First-principles data

Q: What does r2SCAN give for tetragonal GaTa in P4/mmm?
A: The ΔHf is -0.15 eV per atom.

Q: What does r2SCAN+rVV10 give for Rb2ZrSe3 in C2/c?
A: The ΔHf is -1.59 eV per atom.

Task: estimate the HSE06 result for monoclinic RhBi7Br8 in P21/c.
Answer: computed E_gap 1.30 eV

Q: What does r2SCAN give for the (210) surface of orthorhombic CuZrGe in Pnma?
A: The work function φ is 4.24 eV.